Fe2TiSi [Fm-3m], (311) surface, no spin / r²SCAN / γ_surf 3.68 J m-2
Sr₃Zn₃Al₂ intermetallic [#63] / r²SCAN / V/N 26.0 Å³ per atom
Co₃Nb₂Si Laves phase / r2SCAN, for the best-conducting or the mean polarisation (remark: above a zero of ε1 at 1.52 eV that is too damped to count) / lowest plasmon energy for the most conductive or the average polarisation 22.92 eV
copper magnesium tin telluride Cu₂MgSnTe₄ [#82], temperature: 300 / r2SCAN+rVV10 / c-axis κ_lat at 300 K from first-principles Boltzmann transport (r²SCAN) 6.30 W/(m K)
Y₂Mn₂Ni₁₅ intermetallic [#166] / r2SCAN, with independent particles / k_film(193 nm) 1.90 / index of refraction of the film at 193 nm 0.95
Sn₂Zn₂Sb₃P [#5], (110) surface / r2SCAN+rVV10 (remark: may be polar) / γ_surf 0.72 J m-2
antiperovskite Li3OBr [Pm-3m] / r²SCAN / calculated density 3.14 g/cm³ / formation energy ΔE_cp relative to the most competing phases 40 meV/atom / cohesive energy of the solid 3.63 eV atom⁻¹
Cd₂TeSe [#160] / r²SCAN / enthalpy of formation -0.65 eV atom⁻¹
palladium chromium selenide Pd₂CrSe₄ [#12] / r²SCAN / V/N 19.4 Å³ per atom
zinc beryllium telluride ZnBe₂Te₃ [#9] / DD-RSH-CAM with spin-orbit coupling / theoretical band gap E_g 2.66 eV
sodium aluminum selenide NaAlSe₂ [#140], (110) surface / r²SCAN / ionization energy 4.41 eV
Bi2O2(SO3) [P1], (101) surface / r²SCAN (remark: may be polar) / γ_surf 0.56 J m-2